amorphous InGaZnO$_{4}$ surface with 6.9 OH groups per nm², band of the bend of OH bonded to two Zn (mixed with the twist of SiH2 bonded to two O; torsion of OH bonded to Si; the higher in wavenumber of 2 such; one mode per cell) at the reacting site after the step O-SiH2(NEt2)* + H2O → O-SiH2(OH)* + HNEt2 (earlier: SiH2(NEt2)2 binds at O-H and loses NEt2 as HNEt2), cell area 1.2 nm² by r2SCAN+rVV10 (remark: one small patch, and a learned potential made the glass; the product may have lower forms) => relative weight of the specified vibration in the band 50 %
α-quartz SiO$_{2}$(0001) surface with 9.7 geminal silanols/nm², band of the rock of CH3 bonded to Si (mixed with the antisymmetric Si-C stretch of CH3 bonded to Si; the 2nd highest in wavenumber of 3 such; 2 modes per cell) at the reacting site after the step O-H* + SiMe3(NMe2) → O-SiMe3* + HNMe2, cell area 1.4 nm² by r2SCAN+rVV10 (remark: the product may have lower forms) => relative weight of the specified vibration in the band 57 %